Calculated properties

[r2SCAN+SOC] Ag2ZnSnS2Te2 (space group Fmm2), neutral Sn-on-Te antisite defect (SnTe), 32 atoms per supercell, pure elements as reference (remark: doubtful: it includes the strain energy of another functional's geometry): formation energy = 0.48 eV
[GAM] VFe2Pb3 (space group Cmmm): calculated energy band gap = 0.00 eV
[r2SCAN+SOC] La3Zn2Al (space group P4/mmm), (110) surface, 7.8 Å film: surface formation energy = 0.85 J/m²
[hybrid DFT (HSE06)] BaSr3Pd (space group Pm-3m), neutral O interstitial, 35-atom cell, from the pure elements (remark: doubtful: it includes the strain energy of another functional's geometry): formation energy = -4.63 eV
[rVV10] BiSbSeTe2 (space group Cm), sheet, 1 layer: EA = 4.65 eV
[DFT (r2SCAN)] CuSO4(101) surface (space group P-42c), t_film = 3.9 Å: ionization potential = 7.52 eV
[DFT (r2SCAN)] K2HOBr (space group P21/m), (010) surface, 8.4 Å film: ionization potential = 5.24 eV
[DFT (r2SCAN)] YScGa (space group P4/nmm): E_form = -0.55 eV atom⁻¹